Computed values

- tetragonal MnF4 (No. 113): r2SCAN+U heat of formation -2.42 eV atom⁻¹ [measured: MnF4 (phase not stated): formation enthalpy = -1108 kJ/mol (298 K)]
- monoclinic Tl3Ag5Se4 (No. 6): DFT (PBE) crystallographic density D_x 7.89 g/cc, energy relative to competing phases 17 meV atom⁻¹, atomization energy per atom 2.62 eV atom⁻¹
- rhombohedral NaCeS2 (No. 166): DFT (PBE) largest local moment 0.95 μB, saturation magnetization 0.12 T, lowest energy among non-FM spin configurations, referenced to FM 0.0 meV per magnetic atom
- Zr2BeC2 (P63/mmc): r2SCAN meta-GGA V/N 11.5 Å^3/atom
- orthorhombic LiMnP (No. 70): r2SCAN+rVV10 magnetic moment per atom 0.00 μB/atom
- Hf3Os3BeSi2 (P-62m), compare: mixture: DFT (PBEsol) V_0 (PBEsol) 14.66 Å^3/atom, energy of formation ΔE_f (GGA-PBEsol) -0.819 eV atom⁻¹
- monoclinic Pb2P2Se6 (No. 14): r2SCAN meta-GGA magnetic moment per atom 0.00 μB/atom
- rhombohedral TlCuO2 (No. 166): r2SCAN meta-GGA heat of formation -0.66 eV atom⁻¹
- cubic CsMnMoCl6 (No. 216): DFT (PBE) heat of formation -1.15 eV atom⁻¹
- tetragonal CsCr4O8 (No. 87): r2SCAN+U heat of formation -2.13 eV atom⁻¹
- trigonal BaPtSbH (No. 156): DFT (PBEsol) magnetic moment per atom 0.00 μB/atom
- NaCrTiO4 (Pnma): r2SCAN+U heat of formation -2.73 eV atom⁻¹